DFT results

PtGeS (space group No. 29), carriers: electrons by HSE06 → smallest HSE06 direct gap between the first and second conduction bands near the band edge (up to 5 eV) 0.23 eV, limited density-of-states mass md for electrons with the HSE06 hybrid functional 0.45 m_e
Rh5Si3 (space group Pbam), (111) surface by r2SCAN → E_surf 2.04 J m-2
Ba7Hf(BO3)6 (space group No. 148) by HSE06 → computed energy band gap 6.00 eV
NaBa4Al2B8O18Cl3 (space group No. 102) by r²SCAN, of the electrons alone, at long wavelengths → linear birefringence 0.021, refractive index 1.662